Ta2N (P-3m1), randomly placed B atoms on N sites, 3.0 per 100 lattice sites, or 9% of the N sites by DFT-PBEsol → density of states at the Fermi level 0.37 states/(eV atom)
titanium silicide TiSi2 (Fddd, No. 70), suspended (111)-oriented film, 0.87 nm in thickness,, a < b < c, 14 atomic layers thick, both surfaces Si-terminated, cut 0.28 Å above the next Si plane by PBEsol on rescaled r2SCAN geometries (remark: partly reconstructed from the ideal cut) → density of states at the Fermi level 0.537 states/(eV atom)